DFT results

r2SCAN run on monoclinic AuAg₂Bi₄ intermetallic (C2/m) finished: elastic Debye temperature θ_D = 107.3 K
SevenNet-l3i5 (machine-learned potential) run on C38-type manganese aluminum germanide, -2.25% biaxial strain in the (001) plane finished: energy difference ΔE with respect to the unstrained lattice = 10.43 meV atom⁻¹, average in-plane stress (tensile positive) = -5.113 GPa
r2SCAN+D3(BJ) run on triclinic CH₇Ga₃O (P1̄) finished: wavenumber of the lowest-lying optical phonon at the Brillouin zone centre (negative if imaginary) = 33.33 cm^-1
HSE06+D3(BJ) run on triclinic C₃H₃N₃S₃ (P1̄), at 2 GPa finished: wavenumber of the lowest-lying optical phonon at the Brillouin zone centre (negative if imaginary) = 25.29 cm^-1
HSE06 run on hexagonal hafnium indium nitride (Hf₂InN) (P6₃/mmc) finished: density of states within about 0.2 eV of the Fermi energy = 0.273 states/eV per atom
PBEsol run on hexagonal Y₃Ni₂Ag₃ intermetallic (P6̄2m), -1% biaxial strain in the (0001) plane (remark: doubtful: the average over energy may be far from the value at the Fermi level itself, and can even change the other way) finished: density of states within about 0.2 eV of the Fermi energy = 0.700 states/eV per atom
HSE06 run on orthorhombic ordered Mg₀.₂₅Hg₀.₇₅Se₀.₅Te₀.₅ (Cmm2) finished: R at 589 nm = 29.82 %, index of refraction n for 589 nm light = 3.341, index of refraction n for 193 nm light = 2.152, extinction coefficient at 193 nm = 1.509
rVV10 run on monoclinic CF₂OS (P2₁/c) finished: wavenumber of the lowest-lying optical phonon at the Brillouin zone centre (negative if imaginary) = 34.83 cm^-1
PET-OMat-S (machine-learned potential) run on hexagonal NbFe₆Ge₄Si₂ (P6/mmm) (remark: without LO-TO splitting) finished: highest phonon wavenumber at q = 0 (without LO–TO splitting) = 433 cm^-1
vdW-DF-cx run on tetragonal yttrium oxide bromide (P4/nmm) (remark: doubtful: it relaxed to a cell whose proportions differ from the given one's by over 8%) finished: orientationally averaged effective hole mass (harmonic average) = 1.138 m_0
HSE06 run on hexagonal cesium scandium telluride (CsScTe₂) (P6₃/mmc) (remark: without LO-TO splitting) finished: highest phonon wavenumber at q = 0 (without LO–TO splitting) = 249 cm^-1
HSE06 run on HfIr5Al4 (P4/mmm), +2.25% uniaxial strain along [001] finished: computed VBM–CBM gap = 0.0 eV
AM05 run on tetragonal Rh₆CoNiAl₈ intermetallic (I4/mmm), +3% biaxial strain in the (001) plane finished: density of states within about 0.4 eV of the Fermi energy = 0.399 states/eV per atom
SevenNet-0 (machine-learned potential) run on orthorhombic scandium titanium niobium silicide (ScTiNb₂Si₂) (Ima2) (remark: doubtful: it relaxed to a cell whose proportions differ from the given one's by over 8%) finished: bulk modulus K = 139 GPa
HSE06 run on rhombohedral Hf₅W₂ intermetallic (R3̄m) finished: V/N = 21 Å³ per atom
PBEsol run on orthorhombic copper tin telluride (Cu₂SnTe₃) (Imm2), +1.5% biaxial strain in the (010) plane finished: density of states within about 0.2 eV of the Fermi energy = 0.161 states/eV per atom, energy difference ΔE with respect to the unstrained lattice = 3.725 meV atom⁻¹, average in-plane stress (tensile positive) = 1.392 GPa